Simulation summary

Q: What does LAK ΔSCF on r²SCAN geometries give for amorphous GaZnO_x (Ga/Zn = 1/5) (sample 6, generated by quenching, no defect introduced) (remark: such values missed their lab check; a learned potential made the glass)?
A: The shift in the mean binding-energy separation (O 1s minus Ga 2p) with respect to crystalline β-Ga2O3 is -0.20 eV and the offset of the average oxygen 1s minus zinc 2p binding-energy difference from the crystalline ZnO value is -0.40 eV.

Task: estimate the LAK ΔSCF on r²SCAN geometries result for amorphous In-Ga-Zn oxide (In:Ga:Zn = 2:1:1) (defect-free) (remark: such values missed their lab check; a learned potential made the glass).
Answer: change in the mean binding-energy difference O 1s minus Ga 2p relative to crystalline β-Ga2O3, mean over 8 quenched samples -0.36 eV, Δ⟨BE(O 1s) − BE(Ga 2p)⟩ vs. crystalline β-Ga2O3, lowest of 8 quenched samples -0.46 eV, shift in mean E_B(O 1s) − E_B(Ga 2p) with respect to crystalline β-Ga2O3, largest of 8 quenched samples -0.24 eV, between-sample variability (1 s.d.) of the shift in the mean O 1s binding energy referenced to Ga 2p, for 8 quenched samples 0.07 eV, ΔΔE_B(O 1s − In 3d), atom-averaged, relative to crystalline In2O3, mean over 8 quenched samples 0.03 eV and change in the mean O 1s − In 3d binding-energy difference relative to crystalline In2O3, lowest of 8 quenched samples -0.03 eV